DFT results

[GGA-PBEsol] (101) surface of α-cristobalite SiO2 with 4.9 Q³ silanols/nm², band of the scissor of NH2 bonded to Hf (one mode per cell) at the reacting site after the step O-HfI3* + NH3 → O-HfI2(NH2)* + HI (earlier: HfI4 binds at O-H and loses I as HI), 1.6 nm² surface cell (remark: not checked against measurements; another conformer than in r2SCAN+rVV10; the product may have lower forms): surface-normal component of the infrared intensity per cell = 6.7 km/mol